We ran DFT (PBEsol) on monoclinic MgZn3O2S2 in C2 and found that its speed of sound (longitudinal, polycrystalline) is 5.788 km/s, its polycrystalline shear wave velocity is 2.776 km/s and its elastic Debye temperature θ_D is 374.0 K.